Calculated properties

* tetragonal Cu₃O₂ [I4̄2d, No. 122]: DFT (r2SCAN) heat of formation -0.4 eV/atom
* tetragonal Fe₄BeB [P4/nbm, No. 125]: DFT (r2SCAN) heat of formation -0.2 eV/atom
* tetragonal Fe₁₇Al₁₂Si₁₁ [P4/mmm, No. 123]: DFT (r2SCAN) heat of formation -0.2 eV/atom
* orthorhombic CsAsO₃ [C222₁, No. 20]: DFT (r2SCAN) heat of formation -1.7 eV/atom
* tetragonal Ag₂ZnO₂ [P4₁2₁2, No. 92]: DFT (r2SCAN) heat of formation -0.7 eV/atom
* trigonal Mg₄SiTe₂ [P3m1, No. 156]: r²SCAN+rVV10 heat of formation -0.6 eV/atom
* tetragonal NdMnNiGe₂ [P4/nmm, No. 129]: DFT (r2SCAN) heat of formation -0.7 eV/atom
* orthorhombic RhOF [Pmn2₁, No. 31]: DFT (r2SCAN) heat of formation -1.3 eV/atom
* rhombohedral TiNbN₃ [R3̄, No. 148]: DFT (r2SCAN) heat of formation -1.2 eV/atom
* IrSbP [P21]: r²SCAN+rVV10 heat of formation -0.6 eV/atom
* rhombohedral Cs₃TlCl₆ [R3̄c, No. 167]: r²SCAN+rVV10 heat of formation -1.8 eV/atom
* monoclinic Na₂MnSiO₄ [Pc, No. 7]: DFT (PBE) heat of formation -2.1 eV/atom
* hexagonal ZrIrGa [P6̄2m, No. 189]: DFT (PBE) heat of formation -0.8 eV/atom
* monoclinic Ba₃MoTc₂O₉ [C2/m, No. 12]: r²SCAN+U heat of formation -2.5 eV/atom
* GdFeO3-type CsEuBr₃: DFT (r2SCAN) heat of formation -2.2 eV/atom
* monoclinic Ca(ClO₄)₂ [C2/m, No. 12]: DFT (r2SCAN) heat of formation -0.6 eV/atom; vs expt.: Ca(ClO4)2 (Pbca): formation enthalpy = -176.09 kcal/mol (298 K)
* orthorhombic KCeZn₄Ge₄ [Cmmm, No. 65]: DFT (PBE) heat of formation -0.2 eV/atom
* rhombohedral Hf₃CO₄ [R3̄m, No. 166]: DFT (r2SCAN) heat of formation -3.0 eV/atom
* tetragonal Mn₂Co₃NiSi₂ [P4̄m2, No. 115]: DFT (r2SCAN) heat of formation -0.5 eV/atom
* monoclinic Ba₄MgHgP₄ [Cm, No. 8]: r²SCAN+rVV10 heat of formation -1.1 eV/atom
* monoclinic Rh₄Pt₂Hg₇Pb₅ [Cm, No. 8]: r²SCAN+rVV10 heat of formation -0.1 eV/atom
* Cs2SrCaBi2 [P-4m2]: DFT (PBE) heat of formation -0.7 eV/atom
* rhombohedral Sr₂BN₂Br [R3̄m, No. 166]: DFT (PBE) heat of formation -1.4 eV/atom
* tetragonal KMnO₂ [I4̄2d, No. 122]: r²SCAN+rVV10 heat of formation -1.9 eV/atom